rev-vdW-DF2 gives Ni(CO)₄_ad on the NiAl(110) facet terminated by both Al and Ni and already bearing C₂H₅ at a surface density of 4.3 nm⁻² (supercell area of 0.94 nm²) (remark: this method missed its lab check on clean surfaces) a chemisorption or physisorption energy (negative if bound) of -0.28 eV. r2SCAN on HSE06 geometries gives B on C's site next to interstitial F in 4H-SiC in P63mc (4H polytype, charge +1, spin 1/2, on the quasi-cubic site of C, about Cs symmetry, nucleus: B with 1 F at 1.43 Å and 3 Si at 1.92 to 2.08 Å, part of the defect and with the most spin) (remark: in a test radical the isotropic part was over 25% off the all-electron value) an a_iso(¹¹B) of 40.3 MHz and a ¹¹B anisotropic hyperfine constant b (A∥ = a + 2b) of 29.1 MHz. transition-state theory on HSE06-D3(BJ)//r2SCAN+rVV10 predicts that the reaction SiCl4(g) + H* → SiCl3* + HCl(g) (exchange with a surface group; the two bonds swap partners) at a surface Si atom on H-covered Si(110) (1.25 nm² cell) (remark: not checked against measurements; another reaction may be faster) has a log10(rate/s⁻¹) per free site from the gas at 1 Torr, 400 °C of -15.1, a log10(rate/s⁻¹) per free site from the gas at 1 Torr, 600 °C of -11.0, a log10(rate/s⁻¹) per free site from the gas at 1 Torr, 800 °C of -8.4, a log10(rate/s⁻¹) per free site from the gas at 1 Torr, 1000 °C of -6.6, a base-10 logarithm of the rate constant (s⁻¹) at 400 °C, with the adsorbed state as the initial state of -7.1 and a base-10 logarithm of the rate constant (s⁻¹) at 600 °C, with the adsorbed state as the initial state of -2.5. ωB97M-V//ωB97X-D3(BJ) predicts that the electron-attachment-induced fragmentation of vapor-phase POCl into PO⁻ and neutral Cl (remark: not checked against measurements) has a 0 K thermochemical threshold energy of 2.78 eV. RPBE predicts that an O vacancy near the interface of amorphous Al2O3 on amorphous SiO2 (0.9 Å into the amorphous SiO2 from interface 1, total charge 0, reaction: Si-Si + H2 → Si-H + H-Si) (remark: one path at one site in one model; not checked against measurements) has an energy of the reaction-path starting point relative to the neutral site and H₂ at infinite separation of 0.20 eV, an ETS − E(site⁰) − E(H₂, gas) of 2.85 eV and an energy change from the isolated neutral site and gaseous H₂ to the final state of 1.19 eV. B2GP-PLYP-D3(BJ)//ωB97X-D3(BJ) predicts that the gas-phase ion-pair formation e⁻ + GeMe3(OCH2CF3) → GeMe3⁺ + OCH2CF3⁻ + e⁻ (remark: not checked against measurements) has a 0 K thermochemical threshold energy of 8.01 eV. ωB97M-V//ωB97X-D3(BJ) predicts that gaseous GeCl3 (name: trichlorogermyl radical) has a Cl 3p character of the orbital vacated on vertical ionization of 47 %, a Ge 4p character of the orbital vacated on vertical ionization of 25 %, a Ge 4s character of the orbital vacated on vertical ionization of 24 % and a root-mean-square orbital radius r_rms of the electron removed by vertical ionization of 2.0 Å. r2SCAN+rVV10 predicts that RuO4 adsorbed on a full inhibitor layer of ethanol (bound by EtOH → C2H5O* + ½ H2; 5.7 per nm²), less one molecule per cell, on clean (0001) surface of ruthenium (surface cell area 1.57 nm²) (remark: not checked against measurements; the adsorbed precursor is ionized, so this holds only at about one per cell) has a molecular adsorption energy (negative if bound) of -1.14 eV. HISS predicts that a niobium substitutional on gallium (Nb_Ga) in CuAu-I ordered In₀.₅Ga₀.₅As (total magnetization (μB): 1 for q = +1, 2 for q = 0) (remark: such values missed their lab check) has an Eem for electron capture at q = +1 (vertical, if radiative) of 0.45 eV, an E_abs for electron photoemission to the conduction band from q = 0 (vertical) of 0.74 eV, an Eem for hole capture at q = 0 (vertical, if radiative) of 0.21 eV and a vertical photoionisation energy for hole release from charge state +1 of 0.49 eV. r2SCAN meta-GGA predicts that cubic Ge in Fd-3m, No. 227 (stretched along [211], otherwise unconstrained) has a [01-1] lateral strain at a longitudinal tensile strain of 1% of -0.2 %, a [01-1] lateral strain at a longitudinal tensile strain of 2.5% of -0.5 %, a [01-1] lateral strain at a longitudinal tensile strain of 5% of -0.9 %, a [01-1] lateral strain at a longitudinal tensile strain of 7.5% of -1.2 %, a [01-1] lateral strain at a longitudinal tensile strain of 10% of -1.5 % and a [01-1] lateral strain at a longitudinal tensile strain of 12.5% of -1.8 %. r2SCAN+rVV10 predicts that a full inhibitor layer of acetic acid (bound by AcOH → C2H3O* + O* + ½ H2) on clean (110) surface of molybdenum (1.54 nm² periodic slab, molecular surface concentration 3.9 nm⁻²) (remark: the first product reacted further) has an average C-Mo distance in the surface bonds of 2.27 Å, an average O-Mo distance in the surface bonds of 2.21 Å, an average Bader charge on each molecule's largest adsorbed fragment of -1.07 e and a change in cell dipole moment relative to the uninhibited surface, positive with the positive end outward of 0.65 e Å. r2SCAN+rVV10 predicts that NH3 adsorbed on bare TaC(100) (coverage 0.78 per nm², intact) has a d_min(N_ads-Ta_surf) of 2.33 Å and a largest N-H bond length change upon adsorption of 0.002 Å. HISS gives O-site vacancy in amorphous quaternary In–Ga–Zn–O, In:Ga:Zn = 1:2:1 (171-atom model no. 6, EF = E_CBM, chemical potential from ½O₂) (remark: a learned potential made the glass; not checked against measurements) an E_form,min + E_mig (long-range), charge +2 of 4.95 eV. PBEsol ΔSCF on r2SCAN geometries gives a silicon antisite on the nitrogen site paired with an oxygen substitutional on nitrogen (Si_N–O_N) in β-Si₃N₄ in P6₃/m, No. 176 (charge -2, on the N site with 3 Si at 1.73 to 1.74 Å, atom: N with 3 Si at 1.68 to 1.90 Å, 2.4 Å from the defect) (remark: such values missed their lab check) a N 1s core-level shift relative to the same site in the perfect crystal of -1.69 eV and a N 1s binding energy minus its site-averaged value in the defect-free lattice of -1.59 eV. HSE06 (partly with r2SCAN force constants) + T-matrix and Boltzmann transport predicts that a tantalum substitutional on indium (Ta_In) in rhombohedral ZnInGaO₄ in R3m, No. 160 (ordered cell, defect charge +2, defect density 1e20 cm⁻³, scattering by free carriers not included) (remark: the same calculation in r2SCAN missed its lab check on dopants that give free carriers; the defect's scattering is probably a little low; the real, disordered material conducts heat much less well) has a 300 K lattice thermal conductivity k⊥c of 22.0 W/(m K) and a κph(300 K) along c of 16.8 W/(m K). HSE06 hybrid DFT gives a germanium substitutional on zirconium (Ge_Zr) in monoclinic ZrO₂ (lowest-energy structure taken separately for each charge) (remark: not checked against measurements) a relaxation volume ΔV_rel of the 0 charge state of -3.7 Å^3, a biaxial strain coefficient of the formation energy, (001) plane, tensile strain positive, charge state q = 0 of 186 meV/% and a slope of defect formation energy vs. axial tensile strain, uniaxial stress in the [100] direction, q = 0 of 34 meV/%.